Calculated properties

Y3In in P6_3/mmc was studied in r²SCAN, where its shear modulus equals 30 GPa and its Young's modulus equals 75 GPa.
Co3Pd5 in Cmmm was studied in r²SCAN, where its shear modulus equals 71 GPa and its Young's modulus equals 189 GPa.